First-principles data

At the r2SCAN level, double perovskite Ca2GaTaO6 (remark: without LO-TO splitting) shows a top zone-centre optical mode of 827 cm-1.
According to r2SCAN+U and HSE06, Mn3SiS2F6 in C2 has a static dielectric constant of 9.